Simulation summary

[GGA-PBEsol] YScIn2N4 in P21/m, Sr substituting for Y, 1 in 4: substitution energy E_sub = 3.47 eV
[r2SCAN+SOC] tetragonal Rh3Zn in I4/mmm, no. 139, substitutional Hg on the Zn site, 1 of 8 replaced (remark: doubtful: it includes the strain energy of another functional's geometry): substitution energy E_sub = 1.38 eV
[r²SCAN] monoclinic FrPbSb in C2/m, no. 12, substitutional Bi on the Sb site, 1 of 12 replaced: substitution energy E_sub = 0.19 eV
[HSE] Ca3InO in Pm-3m, Cd substituting for Ca, 1 in 21: substitution energy E_sub = 0.90 eV
[HSE] trigonal ZrTaC2 in P3m1, no. 156, substitutional Hf on the Ta site (site 2 of 3), 1 of 9 replaced: substitution energy E_sub = -0.67 eV
[TM] 1T-TiSe2 in P-3m1, Ca substituting for Ti, 1 in 9 (remark: doubtful: it includes the strain energy of another functional's geometry): substitution energy E_sub = 1.28 eV
[r²SCAN] cubic TiRh7 in Fm-3m, no. 225, substitutional Zr on the Ti site, 1 of 4 replaced: substitution energy E_sub = -0.14 eV
[r2SCAN+rVV10] hexagonal Ti6VSb2 in P-62m, no. 189, substitutional Sn on the Sb site, 1 of 6 replaced: substitution energy E_sub = 0.58 eV
[r²SCAN] tetragonal Ba2VS4 in I4/mmm, no. 139, substitutional In on the vanadium site, 1 of 5 replaced: substitution energy E_sub = 1.60 eV
[DFT-LDA] cubic K2TaRuO6 in Fm-3m, no. 225, substitutional Ti on the Ta site, 1 of 4 replaced (remark: not the ground state; doubtful: it includes the strain energy of another functional's geometry): substitution energy E_sub = 0.95 eV
[DFT-LDA] cubic Fe11Si5 in Pm-3m, no. 221, substitutional Ni on the Fe site (next to 3 Fe and 5 Si), 1 of 22 replaced (remark: doubtful: it includes the strain energy of another functional's geometry): substitution energy E_sub = 0.28 eV
[r2SCAN-L] hexagonal BaPd6Sb4 in P-6m2, no. 187, substitutional As on the Sb site (9-fold site), 1 of 12 replaced (remark: doubtful: it includes the strain energy of another functional's geometry): substitution energy E_sub = 0.44 eV